r2SCAN+rVV10 gives HgLa3O [No. 221] a total magnetic moment per atom of 0.0 μB/atom.
r2SCAN gives NiMn2Te4 [Fd-3m] a total magnetic moment per atom of 0.9 μB/atom.
vdW-DF-cx predicts that 1T-IrTe2 has a total magnetic moment per atom of 0.0 μB/atom.
r2SCAN gives SmPd2Ga2 [I4/mmm] (remark: 4f moments left out) a total magnetic moment per atom of 0.0 μB/atom.